Computed values

| Compound | Case | Method | Remark | Isotropic ¹¹⁵In hyperfine coupling a [MHz] | Axial ¹¹⁵In hyperfine coupling b (A∥ = a + 2b) [MHz] |
|---|---|---|---|---|---|
| c-indium(III) oxide | Ag on the In site (Ag_In), charge -1, spin 1/2, on the In site with 6 O at a mean 2.19 Å, about C2 symmetry, nucleus: In with 6 O at 2.15 to 2.19 Å, 3.75 Å from the atom with the most spin, mean of 2 alike | PBEsol on HSE06 geometries | the isotropic part lacks core polarization | 3.37 | 1.97 |